rhombohedral Ba₃Sr₂Al₉ [R3m]
functional: PBE+D3
remark: doubtful: it includes the strain energy of another functional's geometry
ΔE_mix vs. R3̄m Sr₅Al₉ and R3̄m Ba₅Al₉: 9.228 meV per atom